Cu (copper) (space group Fm-3m), interstitial O paired with Zr substituting for Cu, supercell, N_sites = 108 by PBEsol on rescaled r2SCAN geometries (remark: not checked against measurements) → binding energy (most stable structure identified, positive for attraction and negative for repulsion) 1.131 eV